Formula & Case & Method & Remark & Result \\
\hline
extra O atom at an interstitial site near the amorphous Al$_2$O$_3$/amorphous InGa$_3$Zn$_2$O$_8$ interface & in a-Al$_2$O$_3$, 5.4 Å from interface 1, nearest neighbours 1 Al + 1 O (q = 0) and 3 Al (q = -2), E$_F$ at the top of the a-InGa$_3$Zn$_2$O$_8$ valence band, vs. O$_2$ molecules & HISS & one site in one model; not checked against measurements & formation energy (charge 0) 0.83 eV; formation energy (charge -1) 4.15 eV; formation energy (charge -2) 5.80 eV \\
CH3CH(CH3)NCH adsorbed on Al-terminated NiAl(100) & - & rev-vdW-DF2 & this method missed its lab check & formation energy (against CH4(g), NH3(g) and H2(g)) 1.61 eV \\
CH2CH2OH adsorbed on Rh(111) precovered with 1.9 (Cp) per nm² & 1.57 nm² cell & optB88-vdW//rev-vdW-DF2 & the same calculation in rev-vdW-DF2 missed its lab check on clean surfaces & formation energy (against CH4(g), H2O(g) and H2(g)) 1.45 eV \\
BH$_2$ on Ru(10$\bar{1}$5) in the presence of preadsorbed acac (1.8 ligands/nm²) & 1.69 nm² cell, acac: acetylacetonate & optB88-vdW//rev-vdW-DF2 & the same calculation in rev-vdW-DF2 missed its lab check on clean surfaces & formation energy (against BH3(g) and H2(g)) -2.69 eV \\
SiN(CH$_3$)$_2$* on ScSi(010) (Sc/Si termination, cell with c < a < b) & - & rev-vdW-DF2 & this method missed its lab check & formation energy (against CH4(g), NH3(g), SiH4(g) and H2(g)) 0.53 eV \\
a Si vacancy near the interface of SiO2 on relaxed Si0.75Ge0.25(001) & 1.2 Å into the Si0.75Ge0.25 from interface 1, at a site bonded to 1 Ge + 1 O + 2 Si, Fermi level at the VBM of Si0.75Ge0.25, against Si & DFT-HSE06 & one site in one model; includes a wider rearrangement of the stack; the carrier is trapped on other atoms nearby; its rebonding leaves an atom further out short of a bond; not checked against measurements & formation energy (charge +1) 2.66 eV \\
CCCH$_2$CHCCHCH$_2$CH ring adsorbed on Pt(111) & - & rev-vdW-DF2 & this method missed its lab check & formation energy (against CH4(g) and H2(g)) 7.86 eV \\
near-interfacial aluminum vacancy in the Al$_2$O$_3$/Al$_{0.25}$Ga$_{0.75}$N(0001) system & 3.4 Å into the Al0.25Ga0.75N from interface 1, the Ga face, (0001), of Al0.25Ga0.75N against Al2O3, at a site bonded to 4 N, Fermi level at the VBM of Al0.25Ga0.75N, against fcc Al & HISS & one site in one model; the defect moves or rebonds away from this site; a hybrid's energy for a metal is a doubtful reference; not checked against measurements & formation energy (charge +4) 5.82 eV; formation energy (charge +3) 6.66 eV; formation energy (charge +2) 7.83 eV \\
SiH$_2$CH$_3$ adsorbed on the Co/Si-terminated (100) surface of CoSi precovered with Co at 20.5 nm⁻² & lateral cell area: 1.17 nm² & r²SCAN+rVV10//rev-vdW-DF2 & the same calculation in rev-vdW-DF2 missed its lab check on clean surfaces; the energy of spin polarization is rev-vdW-DF2's; an adsorbed state may be short-lived; the slab's lower magnetic state isn't used & formation energy (against CH4(g), SiH4(g) and H2(g)) -2.52 eV \\
extra H atom at an interstitial site near the amorphous Al$_2$O$_3$/amorphous SiO$_2$ interface & d = 2.6 Å from interface 1 into a-Al$_2$O$_3$, bonding: 1 O (q = +1), 2 Al (q = -1), E$_F$ = VBM of a-Al$_2$O$_3$, reference: molecular H$_2$ & HISS & one site in one model; not checked against measurements & formation energy (charge +1) -3.78 eV \\
H interstitial near the 4H-SiC(11$\bar{2}$0)/nitrided SiO$_2$ interface & 2.1 Å into the amorphous SiO2 from interface 1, bonded to 1 N at charge +1, bonded to 1 Si at charge -1, Fermi level at the VBM of 4H-SiC, against H2 molecules & DFT-r2SCAN & one site in one model; not checked against measurements & formation energy (charge -1) 3.31 eV \\
O vacancy near the interface of monoclinic ZrO$_2$(001) on amorphous SiO$_2$ & 6.2 Å into the amorphous SiO2 from interface 2, at a site bonded to 2 Si, Fermi level at the VBM of monoclinic ZrO2, against O2 molecules & HISS & one site in one model; includes a wider rearrangement of the stack; not checked against measurements & formation energy (charge +1) 3.11 eV \\
interstitial O near the interface of Al2SiO5 on GaN(0001) & 1.3 Å into the amorphous Al2SiO5 from interface 2, the N face, (000-1), of GaN against Al2SiO5, bonded to 2 Al + 1 Si at charge +2, bonded to 3 Al at charge -2, Fermi level at the VBM of GaN, against O2 molecules & DFT-r2SCAN & one site in one model; includes a wider rearrangement of the stack; its depth differs with its charge; not checked against measurements & formation energy (charge -2) 1.91 eV \\
Hf(CH3O)(MeCp)(CH3) adsorbed on Hf/N-terminated HfN(100) & - & RPBE//rev-vdW-DF2 & the same calculation in rev-vdW-DF2 missed its lab check & formation energy (against Hf(s), CH4(g), H2O(g) and H2(g)) 6.61 eV \\
Ru(dmbd) adsorbed on Al/Ru-terminated RuAl(110) & dmbd: 2,3-dimethylbutadiene & rev-vdW-DF2 & this method missed its lab check & formation energy (against Ru(s), CH4(g) and H2(g)) 4.90 eV \\
H at an O vacancy site in amorphous Sn Zn oxide with Sn and Zn in the atomic ratio 2:1 & mean over sites, E$_F$ = E$_c$, versus ½O$_2$ and ½H$_2$ & DFT-r2SCAN & a learned potential made the glass; not checked against measurements; some of its traps are shallow in r2SCAN, and may ionise in a larger cell; at some sites another trap is over 1 eV lower & formation energy (charge -1) 4.64 eV \\
SiHCl2 adsorbed on Ru/Si-terminated CsCl-type RuSi(110) precovered with 16.5 Ru per nm² & lateral cell area: 0.97 nm² & RPBE//rev-vdW-DF2 & the same calculation in rev-vdW-DF2 missed its lab check on clean surfaces; the surface itself rearranges; the program warned about an electronic state; an adsorbed state may be short-lived & formation energy (against HCl(g), SiH4(g) and H2(g)) -2.55 eV; change in adsorption energy from the clean surface (positive if weaker) -0.39 eV \\
interstitial oxygen in amorphous gallium zinc oxide (Ga:Zn = 2:1) & at a site where it rests at charge 0 as a peroxide ion, with O bonded to Ga at 1.90 Å, and O bonded to Zn at 2.05 Å, Zn at 2.08 Å, Ga at 2.19 Å, Fermi level at the conduction band minimum, against ½O2 & HSE06 (relaxed in HSE06) & a learned potential made the glass; not checked against measurements, and a related check on crystals missed; one site in one model; includes a lasting rearrangement of the glass & formation energy (charge -1) -0.22 eV; formation energy (charge -2) -1.77 eV \\
NH$_2$NH* on N(CH$_3$)$_2$-precovered Mo(110), 2.7 N(CH$_3$)$_2$ nm⁻² & lateral cell area: 1.12 nm² & r²SCAN+rVV10//rev-vdW-DF2 & the same calculation in rev-vdW-DF2 missed its lab check on clean surfaces & formation energy (against NH3(g) and H2(g)) -0.11 eV; change in adsorption energy from the clean surface (positive if weaker) 0.24 eV \\
SiFN(CH$_3$)$_2$ adsorbate on the Si/Ti-terminated Ti$_5$Si$_3$(0001) facet & - & rev-vdW-DF2 & this method missed its lab check; the program warned about an electronic state & formation energy (against CH4(g), NH3(g), SiH4(g), HF(g) and H2(g)) -1.87 eV \\
V_O near the a-La$_2$O$_3$/a-SiO$_2$ interface & 4.1 Å into the amorphous La$_2$O$_3$ from interface 1, site bonded to 4 La, E$_F$ at the VBM of amorphous La$_2$O$_3$, vs. O$_2$ molecules & DFT-HSE06 & one site in one model; a lower electronic state wasn't relaxed; not converged with the cell's size; not checked against measurements & formation energy (charge 0) 6.06 eV \\
cyclo[CCHCHCHCH] coadsorbed with 3.9 preadsorbed N atoms per nm² on Ir(111) & lateral cell area: 1.03 nm² & rev-vdW-DF2 & this method missed its lab check on clean surfaces & formation energy (against CH4(g) and H2(g)) 5.17 eV; change in adsorption energy from the clean surface (positive if weaker) 0.40 eV \\
Nb on Hf's site near the interface of monoclinic HfO2(001) on amorphous SiO2 & 1.0 Å into the monoclinic HfO2 from interface 2, at a site bonded to 7 O, Fermi level at the VBM of monoclinic HfO2, against bcc Nb and hcp Hf & HISS & one site in one model; a hybrid's energy for a metal is a doubtful reference; not checked against measurements & formation energy (charge +1) -1.35 eV; formation energy (charge 0) 3.18 eV; formation energy (charge -1) 8.91 eV \\
single aluminum vacancy near the interface of fully strained Al$_{0.25}$Ga$_{0.75}$N on (0001)-oriented GaN & 1.0 Å into the Al0.25Ga0.75N from interface 2, the N face, (000-1), of GaN against Al0.25Ga0.75N, at a site bonded to 4 N, Fermi level at the VBM of GaN, against fcc Al & DFT-HSE06 & one site in one model; the defect moves or rebonds away from this site; a hybrid's energy for a metal is a doubtful reference; not checked against measurements & formation energy (charge +4) 7.14 eV; formation energy (charge +3) 7.17 eV; formation energy (charge +2) 8.10 eV \\
Ni(CH3N(CH3)CH2C(CH3)O) adsorbed on Al-terminated Ni2Al3(10-11) & - & optB88-vdW//rev-vdW-DF2 & the same calculation in rev-vdW-DF2 missed its lab check & formation energy (against Ni(s), CH4(g), H2O(g), NH3(g) and H2(g)) 2.21 eV \\
SiH$_3$SiH$_2$SiH$_2$ adsorbed on a silicon-terminated NiSi$_2$(111) slab precovered with 8.7 chlorine atoms per nm² & lateral cell area: 1.15 nm² & rev-vdW-DF2 & this method missed its lab check on clean surfaces; the surface itself rearranges; the layer rearranges into a higher form than its reference, and a lower one may exist & formation energy (against SiH4(g) and H2(g)) 0.58 eV \\
C2 adsorbed on Al/Co-terminated CoAl(110) precovered with 14.3 Al per nm² & 0.91 nm² cell & RPBE//rev-vdW-DF2 & the same calculation in rev-vdW-DF2 missed its lab check on clean surfaces; an adsorbed state may be short-lived & formation energy (against CH4(g) and H2(g)) 4.35 eV \\
CCHCHCHC* on Si-terminated TiSi(210) (cell axes b < c < a) & - & rev-vdW-DF2 & this method missed its lab check & formation energy (against CH4(g) and H2(g)) 5.86 eV \\
an As vacancy near the interface of pseudomorphic In0.5Ga0.5P on GaAs(001) & 2.1 Å into the GaAs from interface 1, at a site bonded to 4 Ga, Fermi level at the VBM of GaAs, against grey As & HISS & one site in one model; includes a wider rearrangement of the stack; not checked against measurements & formation energy (charge -2) 6.81 eV \\
H at an O vacancy site in amorphous In Sb oxide with In and Sb in the atomic ratio 5:1 & mean over sites, E$_F$ = E$_c$, versus ½O$_2$ and ½H$_2$ & DD-PBE0 & a learned potential made the glass; not checked against measurements; some of its traps are shallow in r2SCAN, and may ionise in a larger cell & formation energy (charge -1) 3.94 eV \\
SiH3SiHSiH3 adsorbed on Si-terminated IrSi(011) (axes b < a < c) precovered with 2.5 CH2CHCH2 per nm² & lateral cell area: 1.57 nm² & r²SCAN+rVV10//rev-vdW-DF2 & the same calculation in rev-vdW-DF2 missed its lab check on clean surfaces; the layer rearranges into a higher form than its reference, and a lower one may exist; an adsorbate has partly split & formation energy (against SiH4(g) and H2(g)) -1.19 eV \\
near-interface V_O, amorphous Al$_2$O$_3$ on 1L WSe$_2$ & in a-Al$_2$O$_3$, 1.7 Å from interface 1, site bonded to 3 Al, E$_F$ at the monolayer WSe$_2$ VBM, referenced to molecular O$_2$ & r²SCAN+rVV10 & one site in one model; not checked against measurements & formation energy (charge +1) 5.69 eV; formation energy (charge 0) 5.58 eV \\